Computed values

| formula | symmetry | case | method | average frequency-normalised phonon broadening at 300 K from Boltzmann transport in r2SCAN+U with a modified mass for one element [%] | fraction of κL due to wave-like tunneling at 300 K from the r2SCAN+U Boltzmann transport equation with one element's atomic mass altered [%] | relative contribution of four-phonon processes to the scattering of heat-carrying modes at 300 K, from the r²SCAN+U Boltzmann transport equation with the atomic mass of one element modified [%] | phonon MFP at 50% κL accumulation at 300 K from the r2SCAN+U BTE with the atomic mass of one element modified [nm] |
|---|---|---|---|---|---|---|---|
| CuPdO2 | Pmna | temperature: 300, mass of: Pd, mass: 195.0 | Boltzmann equation in r2SCAN+U, with Pd's mass set to 195 | 0.54 | 0.20 | 10.3 | 190.2 |